## GaBr2 [Cm]
HSE results
calculated band gap: 3.75 eV

## Au5Sn [R32, #155], +1.5% biaxial strain parallel to (0001)
GGA-PBEsol results
calculated band gap: 0.00 eV
experiment: unstrained Au5Sn (R32): band gap 0 eV (a metal, no gap)

## Ga6AlN3As4 [Imm2, #44], shear strain of +2.25% between the [010] and [001] directions
GGA-PBEsol results
calculated band gap: 0.00 eV

## Pb2Zn2SeTe3 [P-4m2]
evGW0@r2SCAN results
calculated band gap: 0.51 eV